DFT results

With r2SCAN+rVV10, we obtain for CaLa3N3O (Pmm2, no. 25) a heat of formation of -1.97 eV per atom. Calculations on MoOs2Zn (Fm-3m) with r2SCAN yield a net magnetic moment μ of 0.00 μB per atom. Calculations on As2KPt2Y (P6_3/mmc, no. 194) with PBEsol yield a density of 8.11 g/cm3 and a DOS at EF of 0.53 per eV per atom. With r2SCAN, we obtain for LaOSbZn (P4/nmm, no. 129) a density of 6.62 g/cm3, an E_compound − E_competing phases of -70 meV/atom and an atomization energy per atom of 4.64 eV per atom. With r2SCAN, from the optical spectrum, we obtain for BaGe (Cmcm) a plasma frequency of the Drude term of 1.84 eV. With r2SCAN+D4, we obtain for MoS6W2 (Cm, no. 8) a calculated monolayer Eg,dir − Eg of 0.00 eV, a monolayer ionization potential of 6.00 eV, a vacuum level offset ΔE_vac between the two sides of an isolated layer of 0.00 eV, a calculated band gap shift of the free-standing single layer relative to the bulk of 0.67 eV and a net sheet magnetisation of a free-standing layer of 0 μB per nm². With r2SCAN, we obtain for Lu3ScTe6 (C2/m) a volume of 32.3 Å^3/atom. With r2SCAN, we obtain for LiCoAs (Pnma) a net magnetic moment μ of 0.00 μB per atom. With GW (G0W0@r2SCAN), we obtain for SbSe2Tl (R3m, no. 160) (start: r²SCAN) a calculated VBM–CBM gap of 0.47 eV. When SbSe2Tl (monoclinic, P21) is measured, the band gap is 0.82 eV (single crystal). With r2SCAN, we obtain for RuSi2Tc (Fm-3m, no. 225) a volume of 12.5 Å^3/atom. With anisotropic Eliashberg theory in PBEsol, we obtain for MoSc2Tc7Zr2 (R3m, no. 160) a Tc (aniso. Eliashberg) of 13.2 K. Calculations on ISiY2 (P6_3/mmc, no. 194) with r2SCAN yield a density of 4.87 g/cm3, an E_compound − E_competing phases of 41 meV/atom, an atomization energy per atom of 4.62 eV per atom and a DOS at EF of 0.50 per eV per atom.